compound, case, theory, remark, result
germanium dangling bond back-bonded to three germanium atoms near the interface of GeO₂ with Ge(001), "1.5 Å into the Ge from interface 2, total charge 0, reaction: Ge• + HF → Ge-F + H", r²SCAN+rVV10 + transition-state theory with a kT/h prefactor, "one path at one site in one model; the released atom ends up bonded, not free; not checked against measurements", "lg(kf/s⁻¹), ZPE-corrected, at 125 °C -4.5; lg(kf/s⁻¹), ZPE-corrected, at 400 °C 2.8; log10 k_−1 (k_−1 in s⁻¹, reverse step, ZPE-corrected) at 125 °C 8.4; log10 k_−1 (k_−1 in s⁻¹, reverse step, ZPE-corrected) at 400 °C 10.5"
silicon dangling bond back-bonded to three silicon atoms near the interface of HfSiO₄ with Si(001), "0.6 Å into the Si from interface 1, the upper (001) face of Si against HfSiO4, total charge 0, reaction: Si-H + H′2 → Si-H′ + HH′", RPBE + transition-state theory with a kT/h prefactor, one path at one site in one model; the same calculation in HSE06 missed its lab check, "lg(kf/s⁻¹), ZPE-corrected, at 125 °C -6.2; lg(kf/s⁻¹), ZPE-corrected, at 400 °C 1.8; log10 k_−1 (k_−1 in s⁻¹, reverse step, ZPE-corrected) at 125 °C -6.2; log10 k_−1 (k_−1 in s⁻¹, reverse step, ZPE-corrected) at 400 °C 1.8"
a Si dangling bond (backed by three O) near the interface of SiO2 on Si(001) (model 4), "3.3 Å into the amorphous SiO2 from interface 1, total charge 0, reaction: Si• + HF → Si-F + H", HSE06 + transition-state theory with a kT/h prefactor, "one path at one site in one model; the released atom ends up bonded, not free; the reactants have a lower arrangement; not checked against measurements", "lg(kf/s⁻¹), ZPE-corrected, at 125 °C 4.9; lg(kf/s⁻¹), ZPE-corrected, at 400 °C 8.4"
an O vacancy near the interface of SiO2 on Si0.5Ge0.5(001) strained to Si, "0.9 Å into the Si0.5Ge0.5 from interface 1, total charge 0, reaction: Si-Si + HF → Si-F + H-Si", r²SCAN+rVV10 + transition-state theory with a kT/h prefactor, one path at one site in one model; the reactants have a lower arrangement; not checked against measurements, "lg(kf/s⁻¹), ZPE-corrected, at 125 °C 4.4; lg(kf/s⁻¹), ZPE-corrected, at 400 °C 8.1"
SiO₂ on fully strained Si₀.₇₅Ge₀.₂₅(110) (a∥ = a_Si), "Si dangling bond (backed by three Si, a centre of the Pb family) near the interface, 0.9 Å into the Si0.75Ge0.25 from interface 1, total charge 0, reaction: Si-H + H2O → Si-OH + H2", r²SCAN + transition-state theory with a kT/h prefactor, one path at one site in one model; not checked against measurements, "lg(kf/s⁻¹), ZPE-corrected, at 125 °C -4.5; lg(kf/s⁻¹), ZPE-corrected, at 400 °C 2.9; log10 k_−1 (k_−1 in s⁻¹, reverse step, ZPE-corrected) at 125 °C -11.3; log10 k_−1 (k_−1 in s⁻¹, reverse step, ZPE-corrected) at 400 °C -1.2"